First-principles data

Ge3Si3N8 (space group P-6), C substituting for N (next to 3 Ge), 1 in 16 by DFT (PBE) (remark: doubtful) → net spin moment of the cell 1 μB
rhombohedral Mg2TiSiO6 (space group R3), neutral Mg on the Ti site, supercell of 40 atoms by DFT (PBE) → net spin moment of the cell 1.999 μB, largest spin moment on one atom 0.206 μB